Simulation summary

According to HSE, the Al–Be complex (AlSi–BeSi) in 4H-CSi (4H polytype, charge -1, spin 1, on the hexagonal site of Si and the hexagonal site of Si, about C1 symmetry, nucleus: C with 3 Si at 1.86 to 1.87 Å, with the most spin) (remark: the ground state is unsure) has a smallest-magnitude principal value of the ¹³C hyperfine tensor of 6.26 MHz, a ¹³C hyperfine principal value A_2 (intermediate in magnitude) of 7.38 MHz, a largest-magnitude principal value of the ¹³C hyperfine tensor of 78.5 MHz and a core polarisation term of the ¹³C isotropic HFCC of -27.7 MHz.